According to DFT-r2SCAN, TaRh2B2 in P31 has a density of 12.06 g/cm³, an energy above competing phases of -12 meV/atom, a cohesive energy of 6.87 eV/atom and a states at Fermi level of 0.38 per eV per atom.
At the r²SCAN+rVV10 level, NiP8 in Cm shows a density of 3.24 g/cm³, a cohesive energy of 3.80 eV/atom and a states at Fermi level of 0.02 per eV per atom.
According to DFT-r2SCAN, Os₄PtBe₃ in No. 123 has a density of 17.36 g/cm³, an energy above competing phases of 47 meV/atom, a cohesive energy of 6.47 eV/atom and a states at Fermi level of 0.49 per eV per atom.
At the r²SCAN+rVV10 level, CsAgF4 in I4/mcm shows a density of 4.50 g/cm³, an energy above competing phases of 34 meV/atom and a cohesive energy of 3.18 eV/atom.
According to r²SCAN+rVV10, Tl2TiO3 in Pnma has a density of 7.74 g/cm³ and a cohesive energy of 5.10 eV/atom.
According to DFT-r2SCAN, Cu₃Ta₇O₁₉ in No. 176 has a density of 8.61 g/cm³, an energy above competing phases of 17 meV/atom and a cohesive energy of 6.82 eV/atom.
According to DFT-r2SCAN, antiperovskite Ca₃TlN has a density of 4.73 g/cm³, an energy above competing phases of 27 meV/atom, a cohesive energy of 3.39 eV/atom and a states at Fermi level of 0.55 per eV per atom.
At the DFT-r2SCAN level, BeGeN₂ in No. 26 shows a density of 4.96 g/cm³, an energy above competing phases of -163 meV/atom and a cohesive energy of 5.08 eV/atom.
According to r²SCAN+rVV10, BaPd₂SbAs in No. 107 has a density of 8.00 g/cm³, an energy above competing phases of 28 meV/atom, a cohesive energy of 4.24 eV/atom and a states at Fermi level of 0.40 per eV per atom.
According to r²SCAN+rVV10, Na₂Cd₂TeO₆ in No. 12 has a density of 5.57 g/cm³, an energy above competing phases of 34 meV/atom and a cohesive energy of 3.75 eV/atom.
At the DFT-PBEsol level, Li₃Mg₂Pd₃Ge₃ in No. 156 shows a density of 6.01 g/cm³ and a states at Fermi level of 0.31 per eV per atom.
At the optB86b-vdW level, Ga₂GeSe₂ in No. 156 shows a density of 4.96 g/cm³ and an energy above competing phases of 9 meV/atom.